Computed values

r2SCAN meta-GGA run on PtSi3As2 (P1, triclinic) (remark: without LO-TO splitting) finished: highest-frequency Γ mode without LO–TO splitting = 462 cm^-1
r2SCAN+rVV10 and HSE06 run on Mg4MnSe5 (I-4) finished: electronic part of the relative permittivity (ε_el) = 4.44, vibrational part of the static dielectric constant = 2.38, optical refractive index = 2.11, linear birefringence = 0.000, sub-gap reflectivity R = 0.127, electronic polarizability volume = 32.9 Å³ per formula unit
HSE06 + spin-orbit coupling run on Ba4AsPO (Cmcm, orthorhombic), electron carriers finished: peak relaxation-time-normalized power factor at 300 K = 2.5 ×10¹⁰ W/(m K² s), peak relaxation-time-normalized power factor at 600 K = 6.8 ×10¹⁰ W/(m K² s), peak relaxation-time-normalized power factor at 900 K = 12 ×10¹⁰ W/(m K² s)
r2SCAN + spin-orbit coupling run on BaLa2Se4 (I-42d), holes finished: Seebeck coefficient α for a doping density of 1e+18/cm³ at 900 K = 742 μV/K, Seebeck coefficient α for a doping density of 1e+19/cm³ at 900 K = 544 μV/K, Seebeck coefficient α for a doping density of 1e+20/cm³ at 900 K = 348 μV/K, Seebeck coefficient α for a doping density of 1e+21/cm³ at 900 K = 159 μV/K